Computed values

[PBEsol on HSE06 geometries] HfZrO4 in Pc, Al on Zr's site next to a vacancy of O, polar orthorhombic phase, Hf and Zr in alternate (001) planes, charge 0, spin 1/2, on the O site with 2 Hf and 2 Zr at a mean 2.19 Å, about C1 symmetry, nucleus: Al with 6 O at 1.90 to 2.14 Å, part of the defect, 3.8 Å from the atom with the most spin: quadrupole coupling eQVzz/h of ²⁷Al = -4.12 MHz, net spin on the atom (in its Voronoi cell) = 0.003 electrons
[r²SCAN] hafnium(III) nitride in Fm-3m, #225, Mg_{i} (remark: not checked against measurements): solution energy (against bulk Mg) = 9.73 eV
[r2SCAN+rVV10] hydroxylated (-111) surface of monoclinic HfO2, bearing 2.3 terminal and 2.3 bridging OH groups per square nanometre, reaction O-H* + Cu(dmap)2 → O-Cu(dmap)* + Hdmap (first ligand exchange; dmap = 1-dimethylamino-2-propoxo), 1.31 nm² surface cell (remark: this method missed its lab check on barriers; the path ends above the lowest product, and the step's own rise may be far lower): overall barrier (largest rise from any state to a later one, desorption included) = 2.15 eV
[HISS] O_i in a melt-quenched a-InGaZnO4 model, dT/dt = -270 K/ps during the quench, at a site where it rests at charge 0 as a peroxide ion, with O bonded to Zn at 2.01 Å, Zn at 2.05 Å, In at 2.34 Å, and O bonded to Zn at 2.06 Å, Ga at 2.14 Å (remark: a learned potential made the glass; not checked against measurements, and a related check on crystals missed; a single hole may be bound too weakly; one site in one model; includes a lasting rearrangement of the glass; a lower form of another sort isn't counted): transition level below conduction band (0/-1) = 1.05 eV, transition level above valence band (0/-1) = 2.28 eV
[HSE] α-quartz silicon(IV) oxide, C_{O}–Cu_{i} complex, most stable geometry for each charge state (remark: not checked against measurements): change in formation energy at a hydrostatic volume change of -1.5% (charge -1, Fermi level at the valence band top) = 80 meV, change in formation energy at a hydrostatic volume change of +1.5% (charge -1, Fermi level at the valence band top) = -78 meV, change in formation energy at -2% biaxial strain in the (001) plane (charge -1, Fermi level at the valence band top) = 179 meV, change in formation energy at -1% strain under uniaxial stress along [100] in the most favourable orientation (charge -1, Fermi level at the valence band top) = 33 meV, change in formation energy at +1% strain under uniaxial stress along [100] in the most favourable orientation (charge -1, Fermi level at the valence band top) = -57 meV
[r²SCAN] monoclinic P21/c ZrO2 with 3.12% cation-site Zn doping and 1.56% of O sites vacant for charge compensation, on a (001) polar-phase template at +2% epitaxial strain, in its own energetically favored orientation, one Zr31ZnO63 quasirandom configuration (remark: not checked against measurements): shortest edge of the pseudocubic cell = 5.167 Å, middle edge of the pseudocubic cell = 5.171 Å, longest edge of the pseudocubic cell = 5.386 Å
[HSE06-D3//r2SCAN+rVV10] SiH3(NMe2) adsorbed on fluorinated wurtzite ZnO(0001), with 5.6 bridging F per nm², non-dissociative adsorption, θ = 0.92 nm⁻² (remark: not checked against measurements; the slab has an unscreened polarization field; a bond of the surface opens): adsorption energy (negative if bound) = -1.70 eV
[transition-state theory with Eckart tunneling on ωB97M-V//ωB97X-D3(BJ)] the gas-phase abstraction Cu(hfac)(cod) + OH → Cu(cyclo[CH2CH2CHCHCH2CHCHCH])(hfac) + H2O, cod: 1,5-cyclooctadiene, hfac: hexafluoroacetylacetonate (remark: not checked against measurements; overstated, as the saddle lies below the reactants): log10 of the rate constant in cm³ molecule⁻¹ s⁻¹ (100 °C, high-pressure limit) = -9.3, log10 of the rate constant in cm³ molecule⁻¹ s⁻¹ (200 °C, high-pressure limit) = -9.3, log10 of the rate constant in cm³ molecule⁻¹ s⁻¹ (300 °C, high-pressure limit) = -9.6, log10 of the rate constant in cm³ molecule⁻¹ s⁻¹ (400 °C, high-pressure limit) = -10.0
[HSE06//r2SCAN+rVV10] initially bare monoclinic WO3(001), after adsorbing 2.8 HF per nm², 1.08 nm² cell: highest occupied level of the slab's upper half (relative to vacuum) = -9.22 eV, lowest unoccupied level of the slab's upper half (relative to vacuum) = -6.21 eV
[r²SCAN] a-In-Sn-Zn-O (In:Sn:Zn = 1:1:1) containing an H_i defect, model 3 (150 atoms/cell) (remark: a learned potential made the glass; not checked against measurements; the RPA puts such levels lower in energy; the trap may ionise in a larger cell): transition level below conduction band (+1/-1, between each charge's most stable site) = -0.62 eV
[PBEsol on rescaled r2SCAN geometries] gallium mononitride in P63mc, #186, (10-10) cleavage through a layer of interstitial H, wurtzite, 12.09 H atoms/nm² (2 per primitive surface cell), charge-neutral supercell, cleaved across an interlayer spacing of 1.84 Å, both faces terminated by Ga and N (remark: not checked against measurements; the guests shear the closed cell, which makes the changes in the works too low; the guests' form in the crystal is probably only metastable): relaxed work of separation (both faces together) = -0.087 J/m²
[RPBE ΔSCF on r2SCAN+rVV10 geometries] CoSi2(111) without adsorbates, its outer trilayer consisting of one Co plane between two Si planes, O atom (in O3Ru; bonded to Ru, and to Si of the surface; O-Ru 2.10 Å, O-surface Si 1.58 Å) of reacted RuO4 (split into O3Ru (on Co and Si) and O (on Co and Si)), areal coverage of 0.91 per square nanometer (remark: not checked against measurements; other products may be lower): core-level O 1s binding-energy shift (relative to O bonded to Ru in gaseous RuO4, after adding the adsorbate-free surface's work function) = -5.11 eV